Computed values

compound, symmetry, case, theory, remark, computed smallest valence-to-conduction band gap at the same k-point [eV]
SnMgS2, P4mm, -, HSE06@PBE, -, 2.097
Ti2GeO6, C222, -, HSE, -, 5.362
Zn6S5Te, P3m1, -, PBE0, -, 1.760
LiAuS, Fddd, "+3% biaxial strain in the (100) plane, other dimensions held", HSE06@PBE, -, 2.338
ordered SnGe0.5Si1.5N4, Pm, "+2.25% biaxial strain in the (001) plane, other dimensions held", HSE06@PBE, -, 3.134
TiSi3O8, P3, at 1.5 GPa, GGA-PBEsol, -, 4.463
InGaAl2Sb4, P3m1, -2% biaxial strain in the (0001) plane, GGA-PBE, doubtful: the gap is so narrow that the bands may be crossed or inverted, 0.137
ordered Sn0.5Si0.5O2, I41md, -, HSE06@PBE, -, 4.289